Calculated properties

Crystal & Space group & Method & Remark & Result \\
\hline
Y3Pd2Zn & P4/mmm & SG4 & - & mean density of states in a window of roughly ±0.2 eV centred on EF 0.654 states/eV per atom \\
ZrPtCoAl & F-43m & r2SCAN & not the ground state & mean density of states in a window of roughly ±0.2 eV centred on EF 0.210 states/eV per atom; mean Fermi velocity ⟨vF⟩ 4.293 10⁵ m/s; DOS spin polarization near EF 61.81 %; max. atomic spin moment ms 1.753 μB \\